According to r2SCAN meta-GGA, hexagonal Y3Ge3Si2 (P-62m, hexagonal) has a charge-current spin polarization Pj (majority spin positive) of 0.0 % and a plasma frequency anisotropy ωp,max/ωp,mid of 1.1.

At the r2SCAN meta-GGA level, YCo3Ge2 (P6/mmm) shows a charge-current spin polarization Pj (majority spin positive) of 0.0 %, a minimum plasma frequency over all directions of 2.44 eV, a plasma frequency maximized over polarization directions of 6.37 eV, a resistivity–mean free path product of 15.5 10⁻¹⁶ Ω m², a ρ₀λ in the most favourable transport direction of 7.3 10⁻¹⁶ Ω m² and a (ρλ)_max (worst axis) of 35.6 10⁻¹⁶ Ω m².

At the r2SCAN meta-GGA level, tetragonal CsRh2BiAs (P4/nmm, tetragonal) shows a charge-current spin polarization Pj (majority spin positive) of 0.0 %, a minimum plasma frequency over all directions of 0.87 eV, a plasma frequency maximized over polarization directions of 3.64 eV, a resistivity–mean free path product of 28.7 10⁻¹⁶ Ω m², a ρ0λ along the optimal transport axis of 19.8 10⁻¹⁶ Ω m² and a (ρλ)_max (worst axis) of 270.6 10⁻¹⁶ Ω m².

According to r2SCAN meta-GGA, ThCr2Si2-type LuIr2Si2 has a charge-current spin polarization Pj (majority spin positive) of 0.0 %.

According to r2SCAN meta-GGA, tetragonal ZrNi4P2 (P4_2/mnm, tetragonal) has a charge-current spin polarization Pj (majority spin positive) of 0.0 %, a minimum plasma frequency over all directions of 3.26 eV, a plasma frequency maximized over polarization directions of 3.49 eV, a resistivity–mean free path product of 12.0 10⁻¹⁶ Ω m², a ρ0λ along the optimal transport axis of 10.8 10⁻¹⁶ Ω m² and a (ρλ)_max (worst axis) of 12.7 10⁻¹⁶ Ω m².

At the r2SCAN meta-GGA level, orthorhombic KPt4P2 (Cmmm, orthorhombic) shows a charge-current spin polarization Pj (majority spin positive) of 0.0 %.

According to r2SCAN meta-GGA, orthorhombic NbW (Imma, orthorhombic) has a charge-current spin polarization Pj (majority spin positive) of 0.0 %.

At the r²SCAN+rVV10 level, monoclinic Y3CI4 (P2_1/m, monoclinic) shows a charge-current spin polarization Pj (majority spin positive) of 0.0 %, a root-mean-square Fermi speed ⟨v_F²⟩^(1/2) of 3.23 10⁵ m/s, a minimum plasma frequency over all directions of 0.48 eV, a resistivity–mean free path product of 61.1 10⁻¹⁶ Ω m², a ρ0λ along the optimal transport axis of 22.2 10⁻¹⁶ Ω m² and a (ρλ)_max (worst axis) of 510.3 10⁻¹⁶ Ω m².

At the r2SCAN meta-GGA level, hexagonal ZrTiNi3Pt3 (P6_3/mmc, hexagonal) shows a charge-current spin polarization Pj (majority spin positive) of 0.0 %, a minimum plasma frequency over all directions of 1.40 eV, a plasma frequency maximized over polarization directions of 1.70 eV, a resistivity–mean free path product of 73.6 10⁻¹⁶ Ω m², a ρ0λ along the optimal transport axis of 72.2 10⁻¹⁶ Ω m² and a (ρλ)_max (worst axis) of 74.4 10⁻¹⁶ Ω m².

According to r2SCAN meta-GGA, CaTaN2 (R-3m) has a charge-current spin polarization Pj (majority spin positive) of 0.0 %.

According to r²SCAN+rVV10, hexagonal LuRhSn (P-62m, hexagonal) has a charge-current spin polarization Pj (majority spin positive) of 0.0 %, a root-mean-square Fermi speed ⟨v_F²⟩^(1/2) of 4.32 10⁵ m/s, a minimum plasma frequency over all directions of 3.23 eV, a resistivity–mean free path product of 17.8 10⁻¹⁶ Ω m², a ρ0λ along the optimal transport axis of 13.1 10⁻¹⁶ Ω m² and a (ρλ)_max (worst axis) of 21.8 10⁻¹⁶ Ω m².

At the r2SCAN meta-GGA level, monoclinic Y5RuGa (C2, monoclinic) shows a charge-current spin polarization Pj (majority spin positive) of -14 %, a minimum plasma frequency over all directions of 0.99 eV, a plasma frequency maximized over polarization directions of 1.31 eV, a resistivity–mean free path product of 50.9 10⁻¹⁶ Ω m², a ρ0λ along the optimal transport axis of 38.7 10⁻¹⁶ Ω m² and a (ρλ)_max (worst axis) of 61.0 10⁻¹⁶ Ω m².